DFT results

Crystal & Space group & Method & Mean distance between the strontium site and the 6 closest atoms [Å] \\
\hline
CaSrO4 & C2/m & GGA-PBEsol & 2.508 \\
SrGe2SiS5 & Cm & GGA-PBE & 2.974 \\
ordered Ba$_{0.5}$Sr$_{0.5}$Cd$_2$Sb$_2$ & P2/m & GGA-PBE & 3.435 \\